Simulation summary

With PBEsol, we obtain for Hf substituting for Cu in triclinic CuWO4 (P-1) (1 in 4) (remark: not the ground state) a maximum site-projected spin moment of 0.308 Bohr magnetons. With WC+U, we obtain for Mg3MnO4 (No. 47) a maximum site-projected spin moment of 4.448 Bohr magnetons.